Crystal & Space group & System & Theory & Remark & Result & measured \\
\hline
ZnNiRuSc & F-43m & - & PBEsol & without LO-TO splitting & highest phonon wavenumber at q = 0 (without LO–TO splitting) 239 1/cm & - \\
ordered Mg$_{0.5}$Zn$_{0.5}$Sc & Fm-3m & (110) surface, slab thickness = 9.7 Å & PBEsol & - & workfunction 3.86 eV & - \\
Ga$_{3}$In$_{2}$P$_{3}$S$_{3}$ & Pm & neutral S vacancy (2-fold site), 33-atom supercell, referenced to the pure elements & SevenNet-0+D3(BJ) (machine-learned potential) & - & defect formation enthalpy ΔH$_{f}$ 1.02 eV & - \\
InBiSb$_{2}$Se$_{6}$ & Cm & 2D sheet, layer count 1 & r2SCAN+D3(BJ) & - & average electron effective mass 0.17 m_e & - \\
Zn$_{3}$Se$_{2}$Te & P3m1 & substitutional Bi on the Se site (site 1 of 4), 1 out of 16 & LDA & doubtful & total spin moment m$_{s}$ of the cell 0.452 Bohr magnetons; maximum atom-resolved spin moment 0.135 Bohr magnetons & - \\
Ag2Ga2S3O & C2 & - & SevenNet-l3i5 (machine-learned potential) & - & shear modulus (VRH average) 16.27 GPa; modulus of elasticity (Hill average) 44.63 GPa; frequency of the highest optical mode at Γ in the computed cell 587.1 1/cm; formation energy referenced to the I-42d phases of AgGaS$_{2}$ and AgGaO$_{2}$ 31.03 meV atom⁻¹; Poisson's ratio from the Hill-averaged bulk and shear moduli 0.372; polycrystalline longitudinal sound velocity 4.043 km s⁻¹ & - \\
CaKSbI$_{6}$ & P312 & (11-20) surface, slab thickness = 11.8 Å & PBEsol & - & calculated energy band gap 1.90 eV & - \\
SnCoLi$_{2}$S$_{4}$ & Pc & substitutional Fe on the Co site, 1 out of 4 & MACE-MPA-0 (machine-learned potential) & - & substitutional energy -0.39 eV & - \\
Cr$_{5}$V$_{3}$ & P4/mmm & (110) surface, slab thickness = 6.1 Å & HSE06 & - & DOS within ~0.2 eV of E$_{F}$ 0.840 states/eV per atom & - \\
NiFe$_{15}$ & Pm-3m & neutral Fe vacancy (site 4 of 4), 32-atom supercell & r2SCAN+rVV10 & - & DOS within ~0.4 eV of E$_{F}$ 0.622 states/eV per atom; DOS spin polarization near E$_{F}$ -55.74 %; maximum atom-resolved spin moment 2.943 Bohr magnetons & - \\
barium metavanadate (BaV$_{2}$O$_{6}$) & C2/m & (010) surface, slab thickness = 3.7 Å & PBEsol & - & specific surface energy 0.28 J m-2 & - \\
Hf4NiAl & P4/mcc & neutral Ni vacancy, 24-atom cell & PBEsol & - & DOS within ~0.4 eV of E$_{F}$ 1.172 states/eV per atom & - \\
Mn$_{2}$NbZr & Fm-3m & substitutional Ta on the Nb site, 1 out of 8 & r2SCAN+rVV10 & doubtful & total spin moment m$_{s}$ of the cell 4.298 Bohr magnetons & - \\
hexagonal YGaO3 & P63cm & C substituting for Ga, 1 in 6 & LDA & doubtful: it includes the strain energy of another functional's geometry & substitutional energy 5.71 eV & - \\
InAs & P42/mnm & (001) surface, 10.8 Å film & HSEsol & - & calculated energy band gap 0.81 eV & bulk InAs (cubic, F-43m): band gap 0.36 eV (300 K) \\
ScTi2Zn6 & P6/mmm & (10-10) surface, 6.4 Å film & r2SCAN+rVV10 & - & workfunction 4.70 eV & - \\
GaRu$_{2}$Ni$_{2}$Y$_{4}$ & Cm & - & MACE-MPA-0 (machine-learned potential) & - & V/N 20.4 Å3/atom & - \\
In$_{4}$HgSb$_{4}$Te & Cm & - & r²SCAN & - & V/N 35.4 Å3/atom & - \\
orthorhombic La2CoO4 & Cmce & P substituting for O (6-fold site), 1 in 16 & PBEsol & - & DOS within ~0.4 eV of E$_{F}$ 0.344 states/eV per atom; DOS spin polarization near E$_{F}$ -45.83 %; maximum atom-resolved spin moment 1.554 Bohr magnetons & - \\
Sc$_{3}$Se$_{2}$S$_{2}$ & C2/m & (001) surface, slab thickness = 12.8 Å & PBEsol & - & DOS within ~0.2 eV of E$_{F}$ 0.286 states/eV per atom & - \\
Ta$_{5}$Ti$_{5}$Si$_{6}$ & Amm2 & neutral antisite Ti on the Ta sublattice (next to 5 Si, 4 Ta and 6 Ti), 32-atom supercell, referenced to the pure elements & r²SCAN & - & defect formation enthalpy ΔH$_{f}$ -0.29 eV & - \\
ordered Ga$_{0.6}$Al$_{0.4}$P$_{0.8}$Sb$_{0.2}$ & Imm2 & - & r2SCAN+SOC & doubtful: it includes the strain energy of another functional's geometry & formation energy -0.49 eV/atom & - \\
Sr$_{4}$SbTe$_{3}$ & Pm-3m & - & BEEF-vdW & - & DOS within ~0.4 eV of E$_{F}$ 0.565 states/eV per atom & - \\
TlKO$_{2}$ & R-3m & (11-20) surface, slab thickness = 8.6 Å & LDA & - & electron affinity 3.58 eV & - \\
Zn$_{4}$Cd$_{2}$S$_{3}$Te$_{3}$ & P3m1 & substitutional Hg on the Cd site (next to 3 S and 1 Te), 1 out of 8 & HSE06 & - & substitutional energy 0.98 eV & - \\
gamma-indium monoselenide & - & 2D sheet, number of layers: 3 & SCAN+rVV10 & - & ionisation energy 5.73 eV & - \\
In$_{7}$Sc$_{3}$ & P-1 & - & PBEsol & - & DOS within ~0.4 eV of E$_{F}$ 0.527 states/eV per atom & - \\
CuCo$_{3}$LaC & P6/mmm & substitutional B on the C site, 1 out of 6 & PBEsol & - & DOS within ~0.4 eV of E$_{F}$ 0.968 states/eV per atom & - \\
SnTiS$_{4}$ & P2$_{1}$/c & (001) surface, slab thickness = 12.2 Å & PBEsol & - & ionisation energy 5.39 eV & - \\
TiIn & Pmma & - & HSE06 & - & calculated energy band gap 0.00 eV & - \\
BiSn$_{2}$Au$_{3}$ & P2$_{1}$/m & (100) surface, slab thickness = 14.4 Å & PBEsol & doubtful & DOS within ~0.2 eV of E$_{F}$ 0.402 states/eV per atom & - \\
Y3PdCu2 & P4/mmm & - & WC & doubtful: it includes the strain energy of another functional's geometry & formation energy -0.45 eV/atom & - \\